{"formula": "Sc3Ru2Fe", "sg": "Cmmm", "xc": "HSE", "calculated band-gap energy [eV]": 0.00}
{"formula": "As₂STe₂", "case": "ultrathin sheet, parallel-stacked bilayer, Te on top of S", "xc": "sX-LDA", "calculated lowest direct band-gap energy E_dir [eV]": 1.121}
{"formula": "SrNi3", "sg": "R-3m", "xc": "WC", "calculated band-gap energy [eV]": 0.00}
{"formula": "MoNbS₈TaZr", "sg": "Pm, #6", "case": "superlattice with a 2 + 2 repeat", "xc": "rev-vdW-DF2", "mean atomic volume [Å^3/atom]": 19.7}
{"formula": "V3Mo3Sn2", "sg": "R32", "case": "1 + 1 superlattice", "xc": "r²SCAN", "mean atomic volume [Å^3/atom]": 15.7}
{"formula": "Co₃RuSi₄Y₂", "sg": "P4̄m2, #115", "xc": "PET-OMat-S (machine-learned potential)", "C44 [GPa]": 93.33, "largest normal-mode wavenumber at the simulation cell's Brillouin-zone center [cm^-1]": 437.4, "Poisson's ratio (Voigt–Reuss–Hill average)": 0.251, "polycrystalline P-wave velocity [km/s]": 6.445, "polycrystalline transverse sound velocity [km/s]": 3.716, "Debye characteristic temperature from elastic data [K]": 495.5}
{"formula": "HfTiV4Mo2N4", "sg": "Pmm2", "case": "1 + 1 superlattice", "xc": "r²SCAN", "ρ [g/cm³]": 8.111, "mean NN distance [Å]": 2.042, "a-axis length [Å]": 4.182, "unit cell dimension b [Å]": 4.230, "cell parameter along the c axis [Å]": 7.846, "mean separation ⟨d⟩ between titanium and its 3 closest neighbors [Å]": 2.073}
{"formula": "Bi₂NiRhSr", "sg": "P4/nmm, #129", "xc": "mBEEF", "near-Fermi-level density of states (DOS, window half-width ≈ 0.4 eV) [states/eV per atom]": 0.636}